Simulation summary

C on an interstitial site of the asymmetric 48.9° Σ51 grain boundary (1 -4 0)/(-10 -2 7) in bcc Mo (123 sites prescreened with a machine-learned potential, this one at rank 24 from the most stable, 0.81 solute atoms per square nanometre) was studied in r²SCAN + Landauer transport (remark: this method missed its lab check on pure metals' clean boundaries), where its specific resistance added to the clean boundary's equals 0.014 fΩ m², its specific resistance equals 1.03 fΩ m², its mean electron reflection probability (incident from the (1 -4 0) grain) equals 56.7 %, its mean electron reflection probability (incident from the (-10 -2 7) grain) equals 54.5 % and its Landauer conductance per area equals 0.5385 ×10¹⁵ S/m². Within PBEsol + Landauer transport, C at the Σ9 (111)/(-1-15)[1-10] asymmetric tilt grain boundary in fcc Cu (interstitial, 1.0 solute atoms/nm²) (remark: the same calculation in r2SCAN missed its lab check on pure metals' clean boundaries; a lower structure may exist; may not be converged) is found to have a specific resistance added to the clean boundary's of 0.092 fΩ m², a specific resistance of 0.235 fΩ m², a mean electron reflection probability (incident from the (111) grain) of 20.3 %, a mean electron reflection probability (incident from the (-1-15) grain) of 21.5 % and a Landauer conductance per area of 0.8887 ×10¹⁵ S/m². B at the (10-12)[1-210] symmetric tilt grain boundary in hcp Ru (interstitial, 1.46 solute atoms per nm²) was studied in PBEsol + Landauer transport (remark: the same calculation in r2SCAN missed its lab check on pure metals' clean boundaries; may not be converged), where its specific resistance added to the clean boundary's equals -0.016 fΩ m², its specific resistance equals 0.528 fΩ m², its mean electron reflection probability equals 47.8 % and its Landauer conductance per area equals 0.9048 ×10¹⁵ S/m². Within LAK + Landauer transport, Si at the Σ11 (113)[1-10] symmetric tilt grain boundary in fcc Ir (replacing Ir, 8.16 solute atoms per nm²) (remark: the same calculation in r2SCAN missed its lab check on pure metals' clean boundaries; the solute changed the boundary's structure; may not be converged) is found to have a specific resistance added to the clean boundary's of 0.472 fΩ m², a specific resistance of 0.770 fΩ m², a mean electron reflection probability of 60.7 % and a Landauer conductance per area of 0.7882 ×10¹⁵ S/m². the Σ3 (112) symmetric tilt grain boundary about the [1-10] axis in CsCl-type RuAl, with Cu substituting for Al (2.29 solutes per nm² of boundary) was studied in LAK + Landauer transport (remark: the same calculation in r2SCAN missed its lab check on pure metals' clean boundaries; a lower, rearranged form isn't counted; may not be converged), where its specific resistance added to the clean boundary's equals 0.169 fΩ m², its specific resistance equals 0.866 fΩ m², its mean electron reflection probability equals 54.2 % and its Landauer conductance per area equals 0.6254 ×10¹⁵ S/m². a symmetric Σ7 (321)[-111] tilt grain boundary in NiAl (CsCl structure) decorated with P on Al sites (1.09 solutes per nm² of boundary) was studied in r²SCAN + Landauer transport (remark: this method missed its lab check on pure metals' clean boundaries; may not be converged), where its specific resistance added to the clean boundary's equals 0.081 fΩ m², its specific resistance equals 0.820 fΩ m², its mean electron reflection probability equals 46.1 % and its Landauer conductance per area equals 0.5623 ×10¹⁵ S/m².